Computed values

Q: What does HSE give for the (11-20) surface plane of HgSnSe [P3m1, no. 156] (10.3 Å slab)?
A: The ionization energy is 4.86 eV.

Task: estimate the GGA-PBEsol result for a neutral S vacancy (site 2 of 2) in Sc5PS4 [Immm] (30-atom cell).
Answer: density of states within about 0.4 eV of the Fermi level 0.465 states/eV per atom

Task: estimate the GGA-PBEsol result for Li4Si2Se5S [Cm, no. 8].
Answer: volume 22.0 Å³/atom

Task: estimate the r2SCAN+D4 result for a neutral Cu-on-Si antisite in Cu2SiSe4 [I-42m] (35-atom cell).
Answer: density of states within about 0.4 eV of the Fermi level 0.685 states/eV per atom

Task: estimate the GGA-PBEsol result for the (100) surface plane of In2Ga2AlSb5 [I-4m2, no. 119] (6.7 Å slab).
Answer: surface energy 0.53 J/m2

Task: estimate the r2SCAN+D3(BJ)-ATM result for a substitutional phosphorus impurity at the oxygen site in cubic Y2O3 [Ia-3, no. 206] (1 out of 24).
Answer: net spin moment of the cell 1 μB and largest spin moment on one atom 0.374 μB

Task: estimate the N12 result for the (100) surface plane of AgCuAl2Te4 [I-42m, no. 121] (9.1 Å slab).
Answer: electron affinity 4.04 eV

Q: What does GGA-PBEsol give for Bi substituting for Pb (6-fold site) in Pb3O4 [P42/mbc] (1 in 12)?
A: The net spin moment of the cell is 0.926 μB and the largest spin moment on one atom is 0.129 μB.

Q: What does EAM (force field) give for the (100) surface plane of Ta3Mo5 [I4/mmm, no. 139] (4.5 Å slab)?
A: The surface energy is 2.16 J/m2.

Task: estimate the mBEEF result for Y substituting for Ti (8-fold site) in Ti5Si3 [P63/mcm] (1 in 20).
Answer: density of states within about 0.4 eV of the Fermi level 0.674 states/eV per atom

Task: estimate the MACE-MPA-0 (machine-learned potential) result for a neutral hafnium vacancy defect in ScHf2Co4Si4 [C2/m, no. 12] (33-atom supercell, elemental reference states).
Answer: defect formation energy 4.10 eV

Task: estimate the TM result for the (11-20) surface plane of Be2Hf [P6/mmm, no. 191] (5.6 Å slab).
Answer: work function 4.40 eV